r²SCAN+SOC run on tetragonal Ta2Si [I4/mcm, #140], Ru at the Ta position, substituted fraction x = 1/16 finished: substitution energy = 0.58 eV
r²SCAN+rVV10 run on rhombohedral NiGeO3 [R-3, #148], (0001) facet, film thickness 9.1 Å finished: largest single-site spin moment (m_max) = 1.677 μB
AM05 run on hexagonal AlInLa [P-6m2, #187], (11-20) facet, film thickness 7.1 Å finished: work function φ = 3.50 eV
r²SCAN+D3(BJ)+SOC run on monoclinic Nb2Ta8Zr [C2/m, #12] finished: calculated E_gap = 0.00 eV
DFT (r2SCAN) run on orthorhombic GaIn3P3As [Amm2, #38], Hg at the Ga position, substituted fraction x = 1/4 finished: substitution energy = 1.74 eV
DFT-PBEsol run on orthorhombic BaSe3 [Cmcm, #63], (001) facet, film thickness 11.7 Å finished: surface energy σ = 0.24 J/m²
hybrid DFT (HSE06) run on Ga5Al3As2Sb6 [Pm], C substituting for As (next to 2 Al and 2 Ga), 1 in 4 finished: substitution energy = 3.14 eV
hybrid DFT (HSE06) run on monoclinic HfTlS2Cl [P21/m, #11], (010) facet, film thickness 12.8 Å finished: average nearest-neighbor distance ⟨dNN⟩ = 2.532 Å, film thickness t from the outermost nuclear positions = 14.40 Å, smallest interatomic separation = 2.316 Å
PET-MAD-S 1.6 (machine-learned potential) run on hexagonal MoAs [P-6m2, #187], (11-20) facet, film thickness 8.3 Å finished: surface energy σ = 1.90 J/m²
hybrid DFT (HSE06) run on orthorhombic NiPt5 [Cmmm, #65] finished: magnetic moment per atom = 0.44 μ_B/atom
hybrid DFT (HSE06) run on SrSnGeO5 [C2/c] finished: calculated largest spacing between adjacent energy levels near the Fermi level = 4.348 eV, calculated energy gap between occupied and unoccupied states = 4.348 eV
DFT (r2SCAN) run on orthorhombic CaCs2ClI3 [Immm, #71] finished: calculated E_gap = 4.77 eV
DFT (r2SCAN) run on hexagonal Fe3Cr3GeAs2 [P-62m, #189], (10-10) facet, film thickness 5.1 Å finished: D(E) averaged from about 0.2 eV below to about 0.2 eV above EF = 0.552 states/eV per atom, spin polarisation near the Fermi level = -3.47 %, largest single-site spin moment (m_max) = 3.422 μB
EV93 run on monoclinic CuGeO3 [C2/m, #12], atomically thin sheet, 2-layer slab (remark: not the ground state) finished: VBM depth below vacuum = 5.87 eV
DFT (r2SCAN) run on rhombohedral CuAu3 [R-3m, #166], (10-10) facet, film thickness 8.2 Å finished: D(E) averaged from about 0.2 eV below to about 0.2 eV above EF = 0.292 states/eV per atom
r²SCAN+D3(BJ) run on W2SSeTe2 [P3m1], Cl substituting for S, 1 in 4 finished: unit-cell parameter a = 3.393 Å, c = 13.45 Å, mean distance between the dopant and its 3 nearest neighbours = 2.558 Å, relative change in volume per atom = 1.101 %